Calculated properties

hydroxylated monoclinic HfO2(-111), with 2.3 terminal OH and 2.3 bridging OH per nm², C atom (in C8H20N2OTa; bonded to N and 3 C) of the adsorbed product of the step O-Ta(NtBu)(NEt2)2* + H2O → O-Ta(NtBu)(NEt2)(OH)* + HNEt2 (earlier: Ta(NtBu)(NEt2)3 binds at O-H and loses NEt2 as HNEt2), coverage 0.76 per nm² / r2SCAN ΔSCF on r2SCAN+rVV10 geometries (remark: its lab check passed, but had no case like this; the product may have lower forms) / C 1s core ionization energy (relative to the vacuum level of the surface with no adsorbate, calibrated using one experimental peak) 290.64 eV
CCHCC(O)CH2CH2CC(ads) → CCCH2CH2CO(ads) + CCHC(ads) on Ir(100) / r2SCAN+rVV10//rev-vdW-DF2 (remark: the same calculation in rev-vdW-DF2 missed its lab check) / activation energy from the adsorbed reactant 1.05 eV
F/AlN(0001) at θ = 0.75 F per surface Al, surface Al atom (bonded to 3 N and F; 1.8 Å below the adsorbate-free surface's top heavy atom; one of 2 alike) beside intact adsorbed EtOH, θ = 1.00 nm⁻² / r2SCAN ΔSCF on r2SCAN+rVV10 geometries (remark: its lab check passed, but had no case like this; the slab has an unscreened polarization field; the slab's own field lowers the top's lines by roughly 0.55 eV against the substrate's; its calibration, in a metal, may not carry over; a bond of the surface opens) / Al 2p3/2 core ionization energy (relative to the vacuum level of the surface with no adsorbate, calibrated using one experimental peak) 81.04 eV
gas-phase dissociative ionization e⁻ + WCl5(NHtBu) → WCl4(NHtBu)⁺ + Cl + 2 e⁻ / B2GP-PLYP-D3(BJ)//ωB97X-D3(BJ) (remark: not checked against measurements) / thermochemical threshold at 0 K 9.89 eV